crystal; symmetry; system; theory; remark; result
EuHBr; P4/nmm; (100) surface, 10.1 Å film; DFT-PBEsol; -; theoretical band gap 0.37 eV
Mg2AuGaSe4; I-42m, tetragonal; -; PET-OMat-S (machine-learned potential); -; "C44 23.01 GPa; Poisson's ratio (Voigt–Reuss–Hill average) 0.340; isotropic aggregate VP 3.836 km/s; polycrystalline transverse sound velocity 1.888 km/s; θD from elastic constants 212.7 K"
Co2PtNi2Al5; P4mm; neutral Pt-on-Al antisite (next to 5 Al, 4 Ni and 4 Pt), 40-atom cell, from the pure elements; hybrid DFT (HSE06); doubtful: it includes the strain energy of another functional's geometry; ΔEf 0.68 eV
CdSnBi2; I-42d, tetragonal; neutral Sn antisite on the Cd site, 32-atom simulation cell, with respect to the elemental phases; SOGGA; doubtful: it includes the strain energy of another functional's geometry; ΔEf 0.12 eV
TiCo2Pt; P4_2/mmc, tetragonal; -; DFT-PBEsol; -; "density of states N(E) averaged over approximately EF ± 0.4 eV 0.965 states/eV per atom; spin polarization around the Fermi energy -37.93 %; largest atomic spin magnetic moment 0.950 μ_B"
Rh2PdCu9; P4/mmm, tetragonal; substitutional Au on the Cu site (site 3 of 4), 1-in-36 replacement; hybrid DFT (HSE06); doubtful: it includes the strain energy of another functional's geometry; energy of substitution 0.10 eV
AlB2-type YB2; P6/mmm, hexagonal; substitutional Na on the Y site, 1-in-8 replacement; rev-vdW-DF2; doubtful: it includes the strain energy of another functional's geometry; energy of substitution 3.22 eV
Cd4ZnS4Te; Imm2, orthorhombic; -; r²SCAN+rVV10; -; "theoretical maximum gap around the Fermi energy 0.841 eV; theoretical energy separation between the highest filled and lowest empty states 0.841 eV"
rock-salt GaAs; Fm-3m; -; hybrid DFT (HSE06); -; density of states N(E) averaged over approximately EF ± 0.4 eV 0.441 states/eV per atom
TaRu5; C2/c, monoclinic; -; DFT-PBEsol; -; density of states N(E) averaged over approximately EF ± 0.4 eV 0.981 states/eV per atom
W6PtAl; Pm-3; -; vdW-DF; doubtful: it includes the strain energy of another functional's geometry; ΔHf 0.00 eV per atom
CaSiN2(110) slab; I-42d, tetragonal; d_slab = 7.4 Å; DFT-PBEsol; -; γ_surf 1.58 J/m^2
Cu2SiTe4; I-42m; neutral Si vacancy, 35-atom cell; DFT (r2SCAN); -; density of states N(E) averaged over approximately EF ± 0.4 eV 0.647 states/eV per atom
Co2Pt(001) slab; I4_1/amd, tetragonal; d_slab = 11.0 Å; DFT-PBEsol; -; "density of states N(E) averaged over approximately EF ± 0.2 eV 1.262 states/eV per atom; largest atomic spin magnetic moment 1.986 μ_B"
PoSbI; C2/m, monoclinic; substitutional Te on the I site, 1-in-12 replacement; BEEF-vdW; doubtful: it includes the strain energy of another functional's geometry; energy of substitution 1.31 eV
KSnH; Ama2; (100) surface, 14.0 Å film; DFT-PBEsol; -; EA 2.80 eV
Cu2CdGeSTe3; Cm, monoclinic; -; BEEF-vdW; doubtful: the gap is so narrow that the bands may be crossed or inverted; theoretical minimum direct energy gap 0.070 eV
ZrPd4Zn5(110) slab; P4/mmm, tetragonal; d_slab = 6.5 Å; DFT (r2SCAN); doubtful; density of states N(E) averaged over approximately EF ± 0.2 eV 0.373 states/eV per atom
Mo3Se4; R-3, rhombohedral; substitutional B on the Se site (3-fold site), 1-in-16 replacement; DFT-PBEsol; -; energy of substitution 3.48 eV
Ba5Se4Te; Immm, orthorhombic; -; DFT-PBEsol; doubtful; CBM effective mass 0.40 mₑ
Cs2PbGeSb2; Cm, monoclinic; -; DFT (r2SCAN); -; "directionally averaged hole effective mass (harmonic mean) 0.256 mₑ; mixing energy relative to CsGeSb and CsPbSb in the P63mc structure 15.77 meV/atom"
Au4Ag5In(100) slab; C2/m, monoclinic; d_slab = 21.7 Å; DFT (r2SCAN); doubtful; density of states N(E) averaged over approximately EF ± 0.2 eV 0.243 states/eV per atom
TaSn3S7Se; P3m1, trigonal; substitutional Nb on the Ta site, 1-in-4 replacement; HSE06+D3(BJ); -; density of states N(E) averaged over approximately EF ± 0.4 eV 0.149 states/eV per atom
SrCa3Ag4; Pmm2, orthorhombic; neutral missing Sr atom, 32-atom simulation cell, with respect to the elemental phases; PET-OMAD-S (machine-learned potential); -; ΔEf 2.01 eV
Hf5TaRu6; Immm, orthorhombic; neutral missing Hf atom (site 3 of 3), 24-atom simulation cell; DFT (r2SCAN); -; density of states N(E) averaged over approximately EF ± 0.4 eV 0.238 states/eV per atom
Sc2BiO2(101) slab; I4/mmm, tetragonal; d_slab = 7.0 Å; r²SCAN+D3(BJ)-ATM; -; γ_surf 1.12 J/m^2
Mn2Ga5; -; (100)-cut slab, ca. 9 Å thick, outermost gallium exchanged for aluminum; DFT-PBEsol; -; work function 4.16 eV
Mg3Zr4; I4/mmm, tetragonal; -; DFT (r2SCAN); -; "unit-cell parameter a 3.087 angstrom; length of lattice vector c 33.80 angstrom; theoretical density 4.513 g/cm³; mean NN distance 3.087 angstrom; avg. distance from Zr to its 12 NNs 3.183 angstrom"
TaCo(010) slab; Cmcm, orthorhombic; d_slab = 12.4 Å; AM05; -; density of states N(E) averaged over approximately EF ± 0.2 eV 1.152 states/eV per atom
pyrite-type GeN2(001) slab; -; d_slab = 7.0 Å; revTPSS; doubtful: it includes the strain energy of another functional's geometry; γ_surf 1.78 J/m^2
LaCeCoNiN; Imma, orthorhombic; -; SevenNet-l3i5 (machine-learned potential); -; "Voigt–Reuss–Hill shear modulus 29.95 GPa; Hill Young's modulus EH 81.73 GPa; highest Γ-point phonon frequency of the simulation cell 635.3 cm-1; mixing energy relative to La2CoNiN and Ce2CoNiN in the P4/mmm structure 10.75 meV/atom; Poisson's ratio (Voigt–Reuss–Hill average) 0.364; isotropic aggregate VP 4.329 km/s"
Zr3Cr2N5; C2/m, monoclinic; neutral missing Zr atom (site 2 of 2), 30-atom simulation cell; DFT (LDA); -; "density of states N(E) averaged over approximately EF ± 0.4 eV 0.272 states/eV per atom; spin polarization around the Fermi energy -0.76 %; net magnetic moment of the simulation cell (spin only) 14.5 μ_B; largest atomic spin magnetic moment 2.628 μ_B"